Within r²SCAN+rVV10, the band of the Si-H stretch of SiH3 bonded to Si (the lower in wavenumber of 2 such; one mode per cell) at the reacting site after the step Si2H6(g) → Si2H5* + H* (at the two atoms of one dimer (bare Si and bare C)) on clean Si(001)-2×1 (2.4 nm² cell) (remark: not checked against measurements; this method's intensities are noisy on Si and Ge, and weak ones by twofold or more; the product may have lower forms) is found to have an out-of-plane IR intensity per cell of 18 km/mol.
Within DFT-PBEsol, the band of the scissor of NH2 bonded to Mo (one mode per cell) at the reacting site after the step N-MoF5* + NH3 → N-MoF4(NH2)* + HF (earlier: MoF6 binds at N-H and loses F as HF; one surface proton had also moved) on (0001) surface of β-Si3N4 bearing 6.0 NH2 and 6.0 NH per square nanometer (cell area 1.5 nm²) (remark: not checked against measurements; the product may have lower forms; rough, from few k-points) is found to have an IIR per cell (in-plane, x + y) of 11 km/mol.
Within DFT-PBEsol, the band of the Si-O stretch of OH bonded to Si (mixed with the motion of the slab's own bonds; the higher in wavenumber of 2 such; one mode per cell) at the reacting site after the step O-H* + MoOCl4 → O-MoOCl3* + HCl on α-cristobalite SiO2(101) with a single-silanol density of 4.9 nm⁻² (cell area 1.6 nm²) (remark: not checked against measurements; the product may have lower forms) is found to have an out-of-plane IR intensity per cell of 48 km/mol.
Within r²SCAN+rVV10, the band of the antisymmetric C-H stretch of CH3 bonded to Si (4 modes per cell) at the reacting site after the step O-H* + SiMe2(NMe2)2 → O-SiMe2(NMe2)* + HNMe2 on hydroxylated α-Al2O3(0001) with a bridging OH density of 15.3 nm⁻² (cell area 1.4 nm²) (remark: not checked against measurements; the product may have lower forms) is found to have an out-of-plane IR intensity per cell of 11 km/mol.
Within r²SCAN+rVV10, the band of the bend of GeH bonded to two Ge (the higher in wavenumber of 2 such; one mode per cell) at the reacting site after the step H* + H* → H2(g) (with both atoms from the first of two neighbouring top atoms that aren't dimerised (GeH-H and GeH-H); each site atom also has an outer H) on hydrogen-terminated Ge(001) 2×1 surface (cell area 2.6 nm²) (remark: not checked against measurements; this method's intensities are noisy on Si and Ge, and weak ones by twofold or more; the product may have lower forms) is found to have an out-of-plane IR intensity per cell of 0.0 km/mol.
The band of the bend of OH bonded to two Zr (the highest in wavenumber of 4 such; one mode per cell) at the reacting site after the step O-H* + MoO2Cl2 → O-MoO2Cl* + HCl on hydroxylated monoclinic ZrO2(-111), with 4.5 bridging OH per nm² (1.3 nm² cell) was studied in DFT-PBEsol (remark: not checked against measurements; the product may have lower forms), where its out-of-plane IR intensity per cell equals 0.0 km/mol.